Computed values

Mg4As2O9 (P-3, No. 147) was studied in HSE03, where its calculated band gap equals 2.71 eV. InGaAlAs3 (P3m1) was studied in hybrid DFT (HSE06), where its calculated band gap equals 0.52 eV.